Computed values

an isolated pair of neutral P and Sc atoms (lowest electronic state found, spin-unrestricted) was studied in scalar-relativistic Hartree-Fock (remark: unlike r2SCAN's), where its net unpaired electron count at an internuclear distance of 0.25 Å equals 4, its net unpaired electron count at an internuclear distance of 0.3 Å equals 4, its net unpaired electron count at an internuclear distance of 0.7 Å equals 6, its net unpaired electron count at an internuclear distance of 1.6 Å equals 2 and its net unpaired electron count at an internuclear distance of 1.8 Å equals 2.

Isopropoxodimethylaluminium adsorbed on a full inhibitor layer of aniline (bound by aniline + OH* → C6H6N* + H2O; 4.5 per nm²) on amorphous Al<sub>2</sub>O<sub>3</sub> surface with an OH density of 7.2 nm⁻² (cell footprint 1.11 nm²) was studied in ωB97M-V//r2SCAN+rVV10 (remark: not checked against measurements; one patch of a glass that a learned potential made; the slab has a lower form), where its non-dissociative adsorption energy (negative if bound) equals -0.61 eV.

A Si atom (bonded to 4 F, and to 2 Ru of the surface) of intact adsorbed SiF4 on bare RuAl(110) (coverage 1.00 per nm²) was studied in RPBE ΔSCF on r2SCAN+rVV10 geometries (remark: its lab check passed, but had no case like this; partly dissociated, with a bond stretched by over 18%; at best metastable, as a reacted form is lower), where its Si 2p3/2 binding energy (referenced to the Fermi level, calibrated to one measured line) equals 101.79 eV.

a vacuum-separated ZrO<sub>2</sub> (101) slab containing 8 cation planes and constructed from the non-centrosymmetric orthorhombic structure (space group Pca2_1) (biaxially strained by -3%, positive and negative faces capped with OH⁻ and H⁺ respectively, 1 of each per 35 Å² cell, polar axis [001]) was studied in LDA on r2SCAN+rVV10 geometries (remark: not checked against measurements; rough, as the bare film leaves this phase), where its formation energy per pair of surface charges from the clean film and H<sub>2</sub>O (negative when energetically favoured) equals -3.477 eV.